First-principles data

| Compound | Space group | Case | Theory | Remark | Result | experiment |
|---|---|---|---|---|---|---|
| monoclinic Mo2NbW | Pm | under biaxial strain of -3% in the (001) plane | DFT-PBE | - | lattice constant a 5.163 Å; lattice constant b 4.390 Å; lattice constant c 5.711 Å; density 12.20 g/cm³; mean distance to the nearest neighbour 2.690 Å; shortest distance from Nb to its first shell of neighbours 2.704 Å | - |
| rhombohedral CoRh | R-3m | +1% [1-100] uniaxial strain | DFT-PBEsol | - | calculated band gap 0.00 eV | - |
| cubic LiRhSc2 | Fm-3m | - | DFT-PBEsol | without LO-TO splitting | highest zone-center phonon 400 cm-1 | - |
| Bi2Sb2Se3Te3 | - | two-dimensional crystal, under an in-plane biaxial strain of -0.8% | DFT-PBE | - | ionization potential 5.25 eV | - |
| hexagonal As7Na5Ni9 | P-6 | - | DFT-PBE | - | lattice constant a 9.664 Å; lattice constant c 3.971 Å | - |
| In3GaTe2Se2 | P3m1 | +1.6% uniaxial strain along [11-20] | r2SCAN+D4 | doubtful: the gap is so narrow that the bands may be crossed or inverted | calculated smallest direct gap 0.164 eV | - |
| hexagonal CsCrCl3 (cesium chromium trichloride) | P63/mmc | - | DFT-PBEsol | - | density of states within about 0.2 eV of the Fermi level 0.543 states/eV per atom; spin polarisation near the Fermi level 99.69 %; largest spin moment on one atom 3.382 μB | CsCrCl3 (phase not stated): ordered moment = 3.2 μB (for Cr, neutron diffraction) |
| Ag2InTaO5 | P4mm | at 15 GPa | PET-OMAD-S (machine-learned potential) | - | volume 12.6 Å³/atom | - |